According to SevenNet-0 (machine-learned potential), BaRhIrSn2 in P4/nmm has a volume of 24.2 Å³ per atom.

According to WC, the (100) surface of BaMgSnAs2 in Cmc21 (9.1 Å film) has an ionization energy of 2.94 eV.

According to HISS, CdHgZnS3 in Pmm2 has a calculated widest gap near the Fermi level of 2.101 eV and a calculated gap between filled and empty levels of 2.101 eV.

According to r2SCAN+SOC, Bi_Ge in Ni5GeSi in P4/mmm (substituted fraction x = 1/4) has a density of states within about 0.4 eV of the Fermi level of 0.393 states/eV per atom.

According to PBEsol, the (010) surface plane of K2PbSeTe in P21/m (9.0 Å thick) has a surface energy of 0.16 J/m².

At the HISS level, the (110) surface plane of IrCuO4 in I41md (4.4 Å thick) (remark: doubtful) shows an electron affinity of 8.19 eV.

According to r2SCAN, Mn_Ga (next to 4 N) in Ga3N2As in P63mc (substituted fraction x = 1/24) has a substitution energy of -0.69 eV.

At the optB86b-vdW level, Nb2SnTe6 in C2/m (remark: doubtful: it includes the strain energy of another functional's geometry) shows a formation energy of -0.33 eV per atom.

According to PBEsol, the (11-20) surface plane of SrLaIr2Ga2 in P-3m1 (6.4 Å thick) has a work function of 3.57 eV.

According to HSE12s, the (11-20) surface plane of In2Al2NP3 in P3m1 (3.8 Å thick) has an electron affinity of 3.25 eV.

At the LDA level, the (110) surface of TiRuIrAl in F-43m (12.8 Å film) shows a calculated band gap of 0.00 eV.

At the AM05+U level, Cr_Ga in delafossite AgGaO2 in R-3m (x_Cr = 25%) shows a net spin moment of the cell of 3 μB and a largest spin moment on one atom of 3.037 μB.